Simulation summary

Crystal, Space group, Theory, Remark, Heat of formation [eV per atom]
NbReS₂Se₂, P3m1, LDA, -, -0.79
AsGaS2Te, Imm2, PET-MAD-S 1.6 (machine-learned potential), doubtful: it relaxed to a cell whose proportions differ from the given one's by over 8%, -0.21